trigonal Ga3InS2Se2 in P3m1, Al incorporated on the In sublattice (Al_{In}), substituted fraction x = 1/4 by PBE+D3(BJ) -> lattice parameter a 3.730 Å, lattice parameter c 15.88 Å, mean dopant–neighbour distance over the 4 closest atoms 2.352 Å, volumetric strain based on volume per atom -1.238 %
Al2TeSe, sheet by DFT-PBEsol -> lattice parameter a 3.891 Å, average nearest-neighbour interatomic distance 2.550 Å, thickness between the outermost atoms 5.033 Å, average distance from Te to its 3 nearest neighbors 2.631 Å
tetragonal InTe in I4/mmm, P incorporated on the Te sublattice (P_{Te}), biaxial ε_∥ = +1% on (001), 12.5% P by DFT (LDA) -> lattice parameter a 4.341 Å, lattice parameter c 5.928 Å, mean dopant–neighbour distance over the 6 closest atoms 2.848 Å, volumetric strain based on volume per atom -2.384 %
Pb2SnS2Se in P3m1 by DFT-PBE -> lattice parameter a 4.261 Å, lattice parameter c 10.44 Å, crystal density 6.841 g/cm^3, average nearest-neighbour interatomic distance 2.985 Å, min. internuclear distance 2.959 Å